Computed values

* anti-NiAs-type niobium mononitride, dilute limit of B doping: DFT-r2SCAN heat of solution of B on N's site -0.04 eV, heat of solution of B on N's site at saturation 1.13 eV, change of volume by one atom of B on N's site 2.5 Å³
* tantalum mononitride (space group P-62m, hexagonal), dilute limit of B doping: DFT-r2SCAN heat of solution of B on N's site 0.16 eV, heat of solution of B on N's site at saturation 1.54 eV, change of volume by one atom of B on N's site 3.1 Å³